Relaxed structures from a DFT study of Cl on Te's site in ZnTe (F-43m)

They can include metastable forms and reference structures, such as a clean host or a free molecule. Learned potentials proposed many of the starting structures, and made any amorphous part.

The perfect supercell (108 Te and 108 Zn atoms), relaxed in HSE06:
216
Lattice="0 0 18.3418 0 18.3418 0 -18.3418 0 0" pbc="T T T"
Zn -12.228 0 0
Zn -6.114 0 0
Zn 0 0 0
Zn -15.285 3.057 0
Zn -9.171 3.057 0
Zn -3.057 3.057 0
Zn -12.228 6.114 0
Zn -6.114 6.114 0
Zn 0 6.114 0
Zn -15.285 9.171 0
Zn -9.171 9.171 0
Zn -3.057 9.171 0
Zn -12.228 12.228 0
Zn -6.114 12.228 0
Zn 0 12.228 0
Zn -15.285 15.285 0
Zn -9.171 15.285 0
Zn -3.057 15.285 0
Te -16.813 1.528 1.528
Te -10.699 1.528 1.528
Te -4.585 1.528 1.528
Te -13.756 4.585 1.528
Te -7.642 4.585 1.528
Te -1.528 4.585 1.528
Te -16.813 7.642 1.528
Te -10.699 7.642 1.528
Te -4.585 7.642 1.528
Te -13.756 10.699 1.528
Te -7.642 10.699 1.528
Te -1.528 10.699 1.528
Te -16.813 13.756 1.528
Te -10.699 13.756 1.528
Te -4.585 13.756 1.528
Te -13.756 16.813 1.528
Te -7.642 16.813 1.528
Te -1.528 16.813 1.528
Zn -15.285 0 3.057
Zn -9.171 0 3.057
Zn -3.057 0 3.057
Zn -12.228 3.057 3.057
Zn -6.114 3.057 3.057
Zn 0 3.057 3.057
Zn -15.285 6.114 3.057
Zn -9.171 6.114 3.057
Zn -3.057 6.114 3.057
Zn -12.228 9.171 3.057
Zn -6.114 9.171 3.057
Zn 0 9.171 3.057
Zn -15.285 12.228 3.057
Zn -9.171 12.228 3.057
Zn -3.057 12.228 3.057
Zn -12.228 15.285 3.057
Zn -6.114 15.285 3.057
Zn 0 15.285 3.057
Te -13.756 1.528 4.585
Te -7.642 1.528 4.585
Te -1.528 1.528 4.585
Te -16.813 4.585 4.585
Te -10.699 4.585 4.585
Te -4.585 4.585 4.585
Te -13.756 7.642 4.585
Te -7.642 7.642 4.585
Te -1.528 7.642 4.585
Te -16.813 10.699 4.585
Te -10.699 10.699 4.585
Te -4.585 10.699 4.585
Te -13.756 13.756 4.585
Te -7.642 13.756 4.585
Te -1.528 13.756 4.585
Te -16.813 16.813 4.585
Te -10.699 16.813 4.585
Te -4.585 16.813 4.585
Zn -12.228 0 6.114
Zn -6.114 0 6.114
Zn 0 0 6.114
Zn -15.285 3.057 6.114
Zn -9.171 3.057 6.114
Zn -3.057 3.057 6.114
Zn -12.228 6.114 6.114
Zn -6.114 6.114 6.114
Zn 0 6.114 6.114
Zn -15.285 9.171 6.114
Zn -9.171 9.171 6.114
Zn -3.057 9.171 6.114
Zn -12.228 12.228 6.114
Zn -6.114 12.228 6.114
Zn 0 12.228 6.114
Zn -15.285 15.285 6.114
Zn -9.171 15.285 6.114
Zn -3.057 15.285 6.114
Te -16.813 1.528 7.642
Te -10.699 1.528 7.642
Te -4.585 1.528 7.642
Te -13.756 4.585 7.642
Te -7.642 4.585 7.642
Te -1.528 4.585 7.642
Te -16.813 7.642 7.642
Te -10.699 7.642 7.642
Te -4.585 7.642 7.642
Te -13.756 10.699 7.642
Te -7.642 10.699 7.642
Te -1.528 10.699 7.642
Te -16.813 13.756 7.642
Te -10.699 13.756 7.642
Te -4.585 13.756 7.642
Te -13.756 16.813 7.642
Te -7.642 16.813 7.642
Te -1.528 16.813 7.642
Zn -15.285 0 9.171
Zn -9.171 0 9.171
Zn -3.057 0 9.171
Zn -12.228 3.057 9.171
Zn -6.114 3.057 9.171
Zn 0 3.057 9.171
Zn -15.285 6.114 9.171
Zn -9.171 6.114 9.171
Zn -3.057 6.114 9.171
Zn -12.228 9.171 9.171
Zn -6.114 9.171 9.171
Zn 0 9.171 9.171
Zn -15.285 12.228 9.171
Zn -9.171 12.228 9.171
Zn -3.057 12.228 9.171
Zn -12.228 15.285 9.171
Zn -6.114 15.285 9.171
Zn 0 15.285 9.171
Te -13.756 1.528 10.699
Te -7.642 1.528 10.699
Te -1.528 1.528 10.699
Te -16.813 4.585 10.699
Te -10.699 4.585 10.699
Te -4.585 4.585 10.699
Te -13.756 7.642 10.699
Te -7.642 7.642 10.699
Te -1.528 7.642 10.699
Te -16.813 10.699 10.699
Te -10.699 10.699 10.699
Te -4.585 10.699 10.699
Te -13.756 13.756 10.699
Te -7.642 13.756 10.699
Te -1.528 13.756 10.699
Te -16.813 16.813 10.699
Te -10.699 16.813 10.699
Te -4.585 16.813 10.699
Zn -12.228 0 12.228
Zn -6.114 0 12.228
Zn 0 0 12.228
Zn -15.285 3.057 12.228
Zn -9.171 3.057 12.228
Zn -3.057 3.057 12.228
Zn -12.228 6.114 12.228
Zn -6.114 6.114 12.228
Zn 0 6.114 12.228
Zn -15.285 9.171 12.228
Zn -9.171 9.171 12.228
Zn -3.057 9.171 12.228
Zn -12.228 12.228 12.228
Zn -6.114 12.228 12.228
Zn 0 12.228 12.228
Zn -15.285 15.285 12.228
Zn -9.171 15.285 12.228
Zn -3.057 15.285 12.228
Te -16.813 1.528 13.756
Te -10.699 1.528 13.756
Te -4.585 1.528 13.756
Te -13.756 4.585 13.756
Te -7.642 4.585 13.756
Te -1.528 4.585 13.756
Te -16.813 7.642 13.756
Te -10.699 7.642 13.756
Te -4.585 7.642 13.756
Te -13.756 10.699 13.756
Te -7.642 10.699 13.756
Te -1.528 10.699 13.756
Te -16.813 13.756 13.756
Te -10.699 13.756 13.756
Te -4.585 13.756 13.756
Te -13.756 16.813 13.756
Te -7.642 16.813 13.756
Te -1.528 16.813 13.756
Zn -15.285 0 15.285
Zn -9.171 0 15.285
Zn -3.057 0 15.285
Zn -12.228 3.057 15.285
Zn -6.114 3.057 15.285
Zn 0 3.057 15.285
Zn -15.285 6.114 15.285
Zn -9.171 6.114 15.285
Zn -3.057 6.114 15.285
Zn -12.228 9.171 15.285
Zn -6.114 9.171 15.285
Zn 0 9.171 15.285
Zn -15.285 12.228 15.285
Zn -9.171 12.228 15.285
Zn -3.057 12.228 15.285
Zn -12.228 15.285 15.285
Zn -6.114 15.285 15.285
Zn 0 15.285 15.285
Te -13.756 1.528 16.813
Te -7.642 1.528 16.813
Te -1.528 1.528 16.813
Te -16.813 4.585 16.813
Te -10.699 4.585 16.813
Te -4.585 4.585 16.813
Te -13.756 7.642 16.813
Te -7.642 7.642 16.813
Te -1.528 7.642 16.813
Te -16.813 10.699 16.813
Te -10.699 10.699 16.813
Te -4.585 10.699 16.813
Te -13.756 13.756 16.813
Te -7.642 13.756 16.813
Te -1.528 13.756 16.813
Te -16.813 16.813 16.813
Te -10.699 16.813 16.813
Te -4.585 16.813 16.813

A periodic cell (1 Cl, 107 Te and 108 Zn atoms, net moment 1 μB), relaxed in HSE06:
216
Lattice="0 0 18.3418 0 18.3418 0 -18.3418 0 0" pbc="T T T"
Zn -12.221 0.002 -0.001
Zn -6.106 0.033 0.036
Zn -15.313 3.03 0.01
Zn -3.09 3.049 0.036
Zn -9.167 3.058 0.002
Zn -12.233 6.103 0.004
Zn -6.115 6.11 0.002
Zn -0.007 6.109 0.006
Zn -15.279 9.159 -0.001
Zn -9.16 9.176 0.004
Zn -3.059 9.164 -0.001
Zn -12.216 12.222 -0.001
Zn -6.087 12.256 0.01
Zn -9.166 15.292 0.006
Cl -1.154 16.44 1.156
Te -16.858 1.493 1.545
Te -10.698 1.529 1.53
Te -13.772 4.57 1.526
Te -7.658 4.601 1.529
Te -1.533 4.583 1.533
Te -16.813 7.639 1.528
Te -10.704 7.647 1.524
Te -4.586 7.641 1.53
Te -13.748 10.691 1.522
Te -7.627 10.715 1.526
Te -1.526 10.693 1.526
Te -16.776 13.719 1.497
Te -10.696 13.756 1.528
Te -4.55 13.801 1.545
Te -13.75 16.81 1.526
Te -7.64 16.818 1.533
Te -4.591 1.534 1.564
Zn -2.943 18.226 2.95
Zn -18.281 15.224 3.024
Zn -9.166 0.007 3.064
Zn -12.23 3.057 3.056
Zn -6.126 3.069 3.054
Zn -0.035 3.051 3.089
Zn -15.287 6.11 3.059
Zn -9.181 6.124 3.058
Zn -3.064 6.109 3.064
Zn -12.226 9.168 3.06
Zn -6.114 9.173 3.056
Zn 0.001 9.164 3.059
Zn -15.265 12.208 3.061
Zn -9.167 12.229 3.059
Zn -3.052 12.222 3.051
Zn -12.221 15.284 3.059
Zn -6.109 15.32 3.089
Zn -15.279 18.337 3.051
Te -1.545 13.801 4.549
Te -16.858 16.83 4.549
Te -13.762 1.526 4.583
Te -7.646 1.535 4.593
Te -1.562 1.538 4.593
Te -16.816 4.583 4.583
Te -10.706 4.589 4.586
Te -4.592 4.589 4.593
Te -13.761 7.644 4.584
Te -7.646 7.649 4.586
Te -1.53 7.642 4.586
Te -16.818 10.704 4.583
Te -10.701 10.703 4.584
Te -4.583 10.705 4.583
Te -13.761 13.761 4.583
Te -7.64 13.759 4.583
Te -10.699 16.815 4.586
Te -4.596 16.847 4.594
Zn -12.23 0 6.114
Zn -0.036 0.034 6.106
Zn -15.292 3.057 6.114
Zn -9.176 3.059 6.116
Zn -3.053 3.07 6.128
Zn -12.233 6.116 6.115
Zn -6.116 6.119 6.116
Zn -0.002 6.111 6.115
Zn -15.289 9.173 6.114
Zn -9.173 9.176 6.115
Zn -3.057 9.173 6.114
Zn -12.23 12.232 6.114
Zn -6.114 12.235 6.114
Zn -0.01 12.256 6.086
Zn -15.313 15.294 6.086
Zn -9.169 15.287 6.115
Zn -3.091 15.32 6.106
Zn -6.127 18.338 6.128
Te -16.816 1.525 7.64
Te -10.706 1.529 7.646
Te -4.593 1.536 7.646
Te -13.761 4.585 7.642
Te -7.645 4.588 7.646
Te -16.815 7.644 7.64
Te -10.701 7.644 7.642
Te -4.586 7.649 7.646
Te -13.757 10.7 7.639
Te -7.642 10.704 7.642
Te -1.526 10.715 7.627
Te -16.821 13.764 7.632
Te -10.701 13.758 7.64
Te -4.582 13.759 7.64
Te -13.772 16.811 7.627
Te -1.534 16.819 7.639
Te -1.528 4.603 7.659
Te -7.66 16.813 7.659
Zn -15.287 0.002 9.167
Zn -9.182 0 9.182
Zn -3.064 0.007 9.166
Zn -12.233 3.058 9.173
Zn -6.116 3.059 9.176
Zn -0.002 3.059 9.167
Zn -15.289 6.114 9.171
Zn -9.173 6.116 9.172
Zn -3.057 6.125 9.182
Zn -12.229 9.172 9.17
Zn -6.115 9.176 9.173
Zn -0.004 9.177 9.16
Zn -15.288 12.231 9.16
Zn -9.171 12.232 9.171
Zn -3.059 12.23 9.167
Zn -12.234 15.288 9.16
Zn -6.116 15.287 9.167
Zn -0.008 15.292 9.165
Te -13.76 1.527 10.701
Te -7.646 1.529 10.706
Te -1.53 1.529 10.698
Te -16.814 4.583 10.701
Te -10.701 4.585 10.701
Te -4.586 4.589 10.706
Te -13.756 7.64 10.698
Te -7.642 7.644 10.701
Te -1.523 7.648 10.704
Te -16.811 10.698 10.691
Te -10.697 10.699 10.698
Te -4.584 10.703 10.701
Te -13.755 13.754 10.691
Te -7.64 13.757 10.701
Te -1.528 13.757 10.696
Te -16.814 16.813 10.696
Te -10.705 16.808 10.705
Te -4.586 16.815 10.698
Zn -12.226 0.002 12.226
Zn -6.114 0 12.229
Zn 0.001 0.002 12.221
Zn -15.289 3.056 12.23
Zn -9.173 3.058 12.233
Zn -3.057 3.057 12.229
Zn -12.229 6.113 12.229
Zn -6.115 6.116 12.233
Zn -0.004 6.104 12.232
Zn -15.286 9.167 12.224
Zn -9.17 9.172 12.229
Zn -3.059 9.169 12.226
Zn -12.224 12.229 12.224
Zn -6.113 12.232 12.23
Zn 0 12.223 12.216
Zn -15.28 15.285 12.216
Zn -9.161 15.288 12.232
Zn -3.059 15.284 12.221
Te -1.522 10.691 13.748
Te -16.801 13.744 13.74
Te -13.748 16.807 13.748
Te -16.818 1.525 13.762
Te -10.701 1.527 13.761
Te -4.583 1.526 13.762
Te -13.757 4.581 13.758
Te -7.642 4.585 13.761
Te -1.526 4.57 13.772
Te -16.811 7.633 13.755
Te -10.697 7.64 13.756
Te -4.584 7.644 13.761
Te -13.75 10.693 13.75
Te -7.638 10.7 13.758
Te -10.69 13.754 13.755
Te -4.582 13.761 13.762
Te -7.627 16.811 13.772
Te -1.526 16.811 13.75
Zn -15.266 0.003 15.266
Zn -9.167 0.002 15.287
Zn -0.01 3.031 15.312
Zn -12.23 3.056 15.289
Zn -6.114 3.057 15.291
Zn -15.288 6.103 15.288
Zn -9.171 6.114 15.289
Zn -3.059 6.11 15.287
Zn -12.224 9.167 15.285
Zn -6.113 9.173 15.289
Zn 0 9.159 15.279
Zn -15.277 12.22 15.277
Zn -9.16 12.231 15.288
Zn -3.06 12.209 15.266
Zn -18.331 15.274 15.252
Zn -12.216 15.285 15.279
Zn -6.088 15.294 15.312
Zn -3.052 18.337 15.278
Te -13.761 1.526 16.819
Te -7.639 1.525 16.817
Te -16.821 4.575 16.821
Te -10.7 4.583 16.815
Te -4.582 4.582 16.817
Te -13.754 7.633 16.811
Te -7.64 7.643 16.815
Te -1.528 7.639 16.813
Te -16.801 10.682 16.801
Te -10.69 10.697 16.811
Te -4.582 10.705 16.819
Te -13.739 13.744 16.801
Te -1.496 13.721 16.778
Te -7.632 13.764 16.821
Te -16.777 16.781 16.778
Te -10.696 16.813 16.813
Te -1.545 1.493 16.858
Te -4.55 16.83 16.857
Zn -18.33 12.195 18.33
Zn -3.024 15.225 18.281
Zn -15.252 15.273 18.33
Zn -18.281 18.308 18.281

A periodic cell (1 Cl, 107 Te and 108 Zn atoms, charge +1), relaxed in HSE06:
216
Lattice="0 0 18.3418 0 18.3418 0 -18.3418 0 0" pbc="T T T"
Zn -6.135 -0.001 0.001
Zn -9.17 3.06 0.001
Zn -3.061 3.087 0.018
Zn -6.117 6.115 0.002
Zn -15.282 9.173 0.001
Zn -9.169 9.173 0.001
Zn -3.06 9.166 -0.001
Zn -12.228 12.225 0.002
Zn -0.001 12.208 0.003
Zn -3.097 15.245 0.018
Zn -15.255 15.281 0.02
Zn -9.177 15.282 -0.001
Te -10.697 1.53 1.529
Te -4.554 1.493 1.516
Te -13.748 4.594 1.531
Te -7.628 4.571 1.531
Te -1.527 4.603 1.527
Te -16.811 7.644 1.529
Te -10.696 7.646 1.532
Te -4.588 7.643 1.528
Te -13.771 10.714 1.532
Te -7.638 10.703 1.53
Te -1.53 10.692 1.53
Te -16.85 13.79 1.517
Te -10.699 13.754 1.529
Te -13.738 16.814 1.528
Te -7.65 16.812 1.53
Te -16.79 1.551 1.561
Te -4.588 13.753 1.561
Cl -1.664 16.673 1.671
Zn -9.177 0.001 3.06
Zn -6.098 3.039 3.059
Zn -12.225 3.057 3.057
Zn -0.019 3.087 3.061
Zn -15.285 6.117 3.057
Zn -9.167 6.107 3.055
Zn -3.063 6.125 3.063
Zn -12.236 9.176 3.055
Zn -6.121 9.165 3.058
Zn 0.001 9.166 3.06
Zn -15.304 12.245 3.059
Zn -9.177 12.221 3.058
Zn -3.064 12.195 3.065
Zn -12.217 15.278 3.063
Zn -6.148 15.278 3.065
Zn -0.028 15.254 3.089
Zn -15.255 18.322 3.061
Zn -3.096 18.321 3.094
Te -13.758 1.527 4.586
Te -7.638 1.523 4.582
Te -1.516 1.492 4.553
Te -16.814 4.584 4.586
Te -10.698 4.583 4.585
Te -4.58 4.578 4.58
Te -13.759 7.643 4.585
Te -7.643 7.637 4.586
Te -1.528 7.643 4.588
Te -16.818 10.703 4.582
Te -10.704 10.698 4.586
Te -4.593 10.689 4.594
Te -7.653 13.748 4.594
Te -13.763 13.761 4.581
Te -1.559 13.754 4.588
Te -16.85 16.825 4.553
Te -10.699 16.813 4.588
Te -4.588 16.781 4.588
Zn -6.114 0.003 6.114
Zn -3.059 3.039 6.097
Zn -15.285 3.057 6.116
Zn -9.169 3.057 6.113
Zn -12.227 6.115 6.112
Zn -6.114 6.109 6.114
Zn -0.002 6.114 6.117
Zn -15.285 9.173 6.113
Zn -9.174 9.168 6.114
Zn -3.058 9.165 6.121
Zn -18.338 12.228 6.114
Zn -12.233 12.227 6.114
Zn -6.12 12.222 6.12
Zn -15.304 15.283 6.097
Zn -9.177 15.284 6.121
Zn -3.064 15.277 6.147
Zn -12.228 18.34 6.117
Zn -0.001 18.34 6.133
Te -16.814 1.528 7.642
Te -10.698 1.526 7.64
Te -4.582 1.524 7.638
Te -13.756 4.585 7.639
Te -7.642 4.583 7.642
Te -1.531 4.571 7.628
Te -16.815 7.643 7.64
Te -10.701 7.641 7.643
Te -4.586 7.637 7.644
Te -13.759 10.7 7.642
Te -7.646 10.695 7.646
Te -1.53 10.704 7.638
Te -16.818 13.76 7.638
Te -10.704 13.755 7.644
Te -13.771 16.81 7.628
Te -7.638 16.811 7.638
Te -1.53 16.811 7.649
Te -4.594 13.748 7.653
Zn -15.281 -0.002 9.169
Zn -9.168 -0.001 9.168
Zn -3.06 0.001 9.176
Zn -12.225 3.059 9.168
Zn -6.113 3.057 9.169
Zn -0.002 3.06 9.169
Zn -15.283 6.117 9.168
Zn -9.171 6.114 9.17
Zn -3.055 6.107 9.166
Zn -12.228 9.171 9.171
Zn -6.114 9.168 9.173
Zn -0.001 9.174 9.168
Zn -15.285 12.229 9.169
Zn -9.174 12.227 9.174
Zn -3.058 12.221 9.176
Zn -12.235 15.286 9.166
Zn -6.121 15.284 9.176
Zn 0.001 15.282 9.176
Te -13.755 1.528 10.695
Te -7.64 1.526 10.698
Te -1.529 1.53 10.697
Te -16.814 4.587 10.695
Te -10.698 4.585 10.698
Te -4.584 4.583 10.698
Te -13.757 7.643 10.698
Te -7.642 7.641 10.701
Te -1.531 7.646 10.695
Te -16.815 10.702 10.698
Te -10.701 10.699 10.701
Te -4.586 10.698 10.705
Te -13.759 13.757 10.699
Te -7.643 13.756 10.705
Te -1.528 13.754 10.699
Te -16.811 16.813 10.697
Te -10.695 16.81 10.696
Te -4.588 16.813 10.699
Zn -18.334 0.008 12.215
Zn -12.219 0.003 12.219
Zn -15.279 3.063 12.22
Zn -9.168 3.059 12.225
Zn -3.057 3.057 12.224
Zn -18.338 6.123 12.219
Zn -12.225 6.117 12.225
Zn -6.112 6.115 12.227
Zn -15.283 9.174 12.225
Zn -9.17 9.171 12.228
Zn -3.055 9.175 12.234
Zn -12.227 12.23 12.227
Zn -6.114 12.228 12.232
Zn -0.002 12.225 12.227
Zn -15.285 15.285 12.225
Zn -9.166 15.286 12.235
Zn -3.063 15.279 12.217
Zn -6.117 18.34 12.227
Te -1.531 4.594 13.748
Te -13.748 16.81 13.748
Te -1.527 16.815 13.738
Te -16.811 1.531 13.753
Te -10.695 1.528 13.755
Te -4.586 1.527 13.757
Te -13.754 4.587 13.754
Te -7.639 4.585 13.757
Te -16.814 7.646 13.755
Te -10.698 7.643 13.757
Te -4.584 7.643 13.759
Te -13.757 10.702 13.757
Te -7.641 10.7 13.759
Te -1.531 10.714 13.771
Te -16.814 13.756 13.758
Te -10.698 13.757 13.759
Te -4.58 13.761 13.764
Te -7.628 16.81 13.77
Zn -15.26 0.01 15.26
Zn -9.169 -0.001 15.281
Zn -18.332 3.082 15.259
Zn -12.221 3.063 15.279
Zn -6.116 3.057 15.284
Zn -15.279 6.121 15.279
Zn -9.168 6.117 15.283
Zn -3.057 6.117 15.285
Zn -12.225 9.174 15.283
Zn -6.113 9.173 15.285
Zn -0.001 9.173 15.281
Zn -15.285 12.226 15.285
Zn -9.169 12.229 15.285
Zn -3.059 12.245 15.303
Zn -12.225 15.285 15.285
Zn -6.098 15.283 15.303
Zn -0.019 15.282 15.255
Zn -3.061 18.323 15.255
Te -13.753 1.531 16.811
Te -7.642 1.528 16.814
Te -1.56 1.551 16.79
Te -16.811 4.589 16.811
Te -10.695 4.587 16.814
Te -4.586 4.584 16.814
Te -13.755 7.646 16.814
Te -7.64 7.644 16.815
Te -1.528 7.644 16.811
Te -16.814 10.7 16.814
Te -10.698 10.702 16.815
Te -4.582 10.704 16.818
Te -13.758 13.756 16.815
Te -7.638 13.76 16.818
Te -1.515 13.788 16.849
Te -16.79 16.781 16.791
Te -10.697 16.813 16.811
Te -4.553 16.826 16.849
Zn -18.079 0.262 18.08
Zn -12.215 0.008 18.334
Zn -15.26 3.082 18.332
Zn -18.334 6.127 18.334
Zn -12.219 6.123 18.338
Zn -6.114 12.227 18.339

A periodic cell (1 Cl, 107 Te and 108 Zn atoms, net moment 1 μB), relaxed in HSE06:
216
Lattice="0 0 18.3418 0 18.3418 0 -18.3418 0 0" pbc="T T T"
Zn -3.034 3.045 0.003
Zn -15.264 3.078 0.005
Zn -9.187 3.083 0.003
Zn -6.102 6.104 0.001
Zn -0.008 6.105 0.011
Zn -15.31 9.192 0.002
Zn -3.059 9.169 0.003
Zn -0.056 12.284 0
Zn -15.237 15.286 0.001
Zn -9.171 15.287 0.002
Zn -3.326 15.473 0.188
Te -10.695 1.534 1.53
Te -4.565 1.47 1.478
Te -13.744 4.599 1.537
Te -7.61 4.559 1.532
Te -1.516 4.566 1.541
Te -16.816 7.642 1.529
Te -10.69 7.63 1.534
Te -4.58 7.639 1.531
Te -13.748 10.692 1.528
Te -7.658 10.68 1.536
Te -1.527 10.7 1.529
Te -16.776 13.751 1.512
Te -10.699 13.752 1.527
Te -13.734 16.82 1.535
Te -7.633 16.808 1.522
Te -16.768 1.583 1.583
Te -4.666 13.702 1.586
Cl -0.943 16.895 1.61
Zn -3.434 17.511 2.227
Zn -9.166 18.331 3.045
Zn -15.246 0.012 3.068
Zn -6.069 3.017 3.067
Zn -12.216 3.066 3.063
Zn -15.299 6.105 3.064
Zn -9.143 6.1 3.053
Zn -3.054 6.098 3.052
Zn -12.232 9.15 3.061
Zn -6.106 9.168 3.06
Zn 0 9.167 3.06
Zn -15.264 12.218 3.065
Zn -9.2 12.201 3.057
Zn -3.048 12.216 3.06
Zn -6.191 15.234 3.119
Zn -18.158 15.277 3.122
Zn -12.217 15.281 3.065
Zn -0.071 3.004 3.155
Te -1.648 1.376 4.432
Te -1.505 13.801 4.528
Te -4.568 16.761 4.526
Te -13.737 1.546 4.603
Te -7.635 1.517 4.574
Te -16.825 4.579 4.59
Te -10.683 4.589 4.589
Te -4.557 4.558 4.587
Te -13.765 7.634 4.591
Te -7.627 7.635 4.589
Te -1.527 7.636 4.584
Te -16.809 10.7 4.583
Te -10.714 10.679 4.597
Te -4.579 10.7 4.594
Te -7.702 13.714 4.623
Te -13.75 13.757 4.593
Te -10.695 16.815 4.59
Te -16.768 16.868 4.639
Zn -2.96 2.974 6.03
Zn -12.216 0.007 6.122
Zn -6.069 0.01 6.073
Zn -0.071 0.1 6.06
Zn -15.292 3.067 6.123
Zn -9.154 3.056 6.112
Zn -12.223 6.113 6.115
Zn -6.089 6.095 6.102
Zn 0.002 6.11 6.123
Zn -15.286 9.171 6.121
Zn -9.163 9.161 6.116
Zn -3.048 9.166 6.115
Zn -12.228 12.224 6.125
Zn -6.113 12.222 6.124
Zn -18.336 12.253 6.088
Zn -15.264 15.29 6.134
Zn -9.188 15.289 6.14
Zn -3.035 15.289 6.101
Te -16.825 1.534 7.635
Te -10.683 1.532 7.646
Te -4.557 1.53 7.615
Te -13.753 4.591 7.647
Te -7.628 4.584 7.64
Te -1.532 4.569 7.625
Te -10.697 7.641 7.646
Te -4.576 7.637 7.641
Te -1.519 10.717 7.625
Te -16.813 13.763 7.641
Te -4.571 13.76 7.628
Te -7.61 16.817 7.615
Te -1.517 16.826 7.622
Te -16.817 7.648 7.65
Te -13.762 10.701 7.653
Te -7.639 10.691 7.65
Te -10.71 13.754 7.663
Te -13.744 16.822 7.656
Zn -15.299 0.008 9.161
Zn -6.089 3.046 9.151
Zn -12.224 3.059 9.169
Zn 0.001 3.067 9.166
Zn -15.286 6.119 9.175
Zn -9.162 6.111 9.167
Zn -3.041 6.108 9.164
Zn -12.227 9.171 9.174
Zn -6.103 9.164 9.172
Zn -0.004 9.183 9.174
Zn -15.296 12.23 9.178
Zn -9.167 12.224 9.176
Zn -3.05 12.232 9.165
Zn -12.238 15.284 9.19
Zn -6.102 15.287 9.161
Zn -0.008 15.297 9.161
Zn -9.143 18.339 9.156
Zn -3.054 18.337 9.155
Te -13.765 1.534 10.691
Te -7.627 1.532 10.692
Te -1.527 1.528 10.693
Te -16.817 4.594 10.705
Te -10.697 4.59 10.698
Te -4.576 4.584 10.693
Te -13.759 7.649 10.705
Te -7.638 7.642 10.699
Te -1.531 7.655 10.711
Te -16.826 10.711 10.715
Te -10.701 10.701 10.704
Te -4.574 10.701 10.697
Te -13.776 13.76 10.716
Te -7.629 13.756 10.693
Te -1.527 13.763 10.698
Te -16.817 16.815 10.698
Te -10.69 16.819 10.686
Te -4.581 16.816 10.696
Zn -12.231 0.004 12.207
Zn -6.106 0.004 12.225
Zn 0 0.004 12.222
Zn -15.286 3.065 12.227
Zn -9.163 3.06 12.217
Zn -3.048 3.06 12.222
Zn -12.227 6.118 12.227
Zn -6.103 6.116 12.22
Zn -0.004 6.118 12.239
Zn -15.293 9.176 12.232
Zn -9.169 9.171 12.227
Zn -12.237 12.228 12.229
Zn -6.103 12.226 12.227
Zn -0.012 12.24 12.248
Zn -15.311 15.288 12.248
Zn -9.172 15.282 12.209
Zn -3.059 15.289 12.225
Zn -3.046 9.198 12.254
Te -10.713 1.54 13.736
Te -7.639 4.594 13.748
Te -10.695 13.754 13.747
Te -13.748 16.813 13.748
Te -7.659 16.822 13.737
Te -16.809 1.526 13.757
Te -4.579 1.537 13.757
Te -13.762 4.596 13.757
Te -1.519 4.569 13.773
Te -10.701 7.648 13.758
Te -4.574 7.641 13.757
Te -16.826 7.658 13.767
Te -13.769 10.707 13.763
Te -7.635 10.697 13.754
Te -1.548 10.752 13.808
Te -16.848 13.776 13.795
Te -4.58 13.761 13.762
Te -1.527 16.815 13.757
Zn -15.264 0.009 15.274
Zn -9.199 0.001 15.258
Zn -3.047 0.004 15.272
Zn -18.336 3.033 15.308
Zn -12.228 3.069 15.28
Zn -6.113 3.068 15.278
Zn -15.296 6.122 15.286
Zn -9.167 6.12 15.28
Zn -3.05 6.109 15.288
Zn -12.237 9.173 15.284
Zn -6.103 9.171 15.282
Zn -0.012 9.192 15.296
Zn -15.301 12.235 15.291
Zn -9.173 12.222 15.278
Zn -12.22 15.284 15.276
Zn -6.147 15.273 15.251
Zn -0.056 15.286 15.341
Zn -3.045 12.318 15.374
Te -13.75 1.537 16.814
Te -7.701 1.565 16.771
Te -16.813 4.584 16.819
Te -10.71 4.606 16.81
Te -4.57 4.571 16.817
Te -7.629 7.637 16.813
Te -1.527 7.642 16.819
Te -13.776 7.659 16.817
Te -16.848 10.738 16.832
Te -10.695 10.69 16.811
Te -4.58 10.705 16.817
Te -13.74 13.748 16.805
Te -7.651 13.752 16.809
Te -16.776 16.797 16.808
Te -10.699 16.813 16.809
Te -4.666 16.872 16.758
Te -1.504 1.471 16.858
Te -1.633 13.923 16.98
Zn -12.217 0.009 18.337
Zn -18.157 0.066 18.333
Zn -6.189 0.064 18.292
Zn -12.238 6.134 18.34
Zn -9.172 9.153 18.338
Zn -12.219 12.219 18.34
Zn -6.147 12.195 18.329
